Computed values

HSE06 run on IGZO (space group P2/m), indium vacancy, Ga and Zn ordered in rows, charge 0, spin 1/2, on the In site with 6 O at a mean 2.19 Å, about C1 symmetry, nucleus: In with 6 O at 2.08 to 2.41 Å, 2.41 Å from the atom with the most spin (remark: the state is in doubt; the isotropic part lacks core polarization) finished: isotropic part of the ¹¹⁵In hyperfine interaction = -22.2 MHz, ¹¹⁵In anisotropic HF coupling A_aniso (A∥ = A_iso + 2A_aniso) = -0.55 MHz